Within rev-vdW-DF2, the band of the Si-H stretch of SiH bonded to B, C and two Si (one mode per cell) at the reacting site after the step BH3(g) → BH2* + H* (at the two atoms of one dimer (bare Si and bare C)) on pristine Si(001)(2×1) (in-plane cell area of 2.4 nm²) (remark: the product may have lower forms) is found to have an ω_harm of 2020 cm^-1.
The sulfur-zirconium pair (S_O–Zr_Hf) in monoclinic HfO2 in P2_1/c, no. 14 (charge +1, spin 1/2, on the O site with 3 Hf at a mean 2.08 Å, about C1 symmetry, nucleus: Hf with 6 O at 2.05 to 2.25 Å and 1 S at 2.43 Å, 2.43 Å from the atom with the most spin) was studied in PBEsol on HSE06 geometries (remark: this charge is never the stable one), where its integrated spin magnetization in the atom's Voronoi volume equals 0.015 electrons.
Within RPBE, W at the Σ9 (221)[1-10] symmetric tilt grain boundary in fcc Rh (1.15 solute atoms per nm²) (remark: the same calculation in r2SCAN missed its lab check) is found to have an energy change on moving the solute from its most stable bulk Rh site to the most stable segregation site (negative if bound) of -0.15 eV.
A substitutional Er impurity at the Pb site in galena (PbS) in Fm-3m was studied in HSE06, where its shortest Er–S bond length, q = +1 equals 2.75 angstrom and its off-center displacement of Er (charge state +1) equals 0.00 angstrom.
The carbon-chlorine pair (C_Al–Cl_O) in α-Al2O3 in R-3c, no. 167 (charge +1, spin 1/2, about C1 symmetry, nucleus: Al with 6 O at 1.83 to 1.97 Å, 2.71 Å from the atom with the most spin) was studied in PBEsol on HSE06 geometries (remark: the isotropic part lacks core polarization), where its ²⁷Al Fermi contact coupling A_iso equals 45.3 MHz and its ²⁷Al dipolar hyperfine coupling b (A∥ = a_iso + 2b) equals 2.57 MHz.
the MoSi2(110) surface step SiClF2(a) → SiF2(a) + Cl(a) (tetragonal phase, Mo/Si-terminated) was studied in harmonic transition-state theory on RPBE//rev-vdW-DF2, where its log₁₀ of the forward rate constant kf (s⁻¹) at 200 °C equals 12.3, its log₁₀ of the forward rate constant kf (s⁻¹) at 300 °C equals 12.4, its log₁₀ of the forward rate constant kf (s⁻¹) at 400 °C equals 12.5 and its log10 of the reverse rate coefficient in s⁻¹ per surface site at 300 °C, for unit coverages of the reacting species equals 11.3.
Within r2SCAN+rVV10, wurtzite Al0.67Sc0.33N with Zn on 8.33% of the cation sites and O on 8.33% of the anion sites (stress-free, one quasi-random Al28Sc16Zn4N44O4 cell, uniform polarization reversal through the layered hexagonal structure) is found to have a saddle-point volume per cation site of 22.17 Å3, a saddle-point c/a ratio of 1.286 and a computed band gap (at the transition state) of 2.03 eV.
crystalline InAlP2 (P-4m2) with 6.8×10²⁰ cm⁻³ of Cd impurities at 6.25% Al-site occupancy (ordered alloy, neutral dopants in a periodic supercell, undoped r2SCAN lattice parameters, without SOC) was studied in HSE06 on r2SCAN geometries (remark: not checked against measurements), where its ΔEV on doping (host-core aligned) equals 0.106 eV, its Bloch spectral weight of the VB edge equals 94 %, its cadmium character of the valence band edge equals 1.8 %, its EC(doped) − EC(undoped) with the host cores aligned equals 0.065 eV, its spectral weight PKm(k) of the conduction band edge state equals 97 % and its Cd character of the CBM equals 1.0 %.